r²SCAN predicts that CaIr2Zn5 (Immm) has a magnitude of C$_Q$(Ir) of 116 MHz and an Ir NQR frequency ν$_{NQR}$ (highest line) of 59.3 MHz.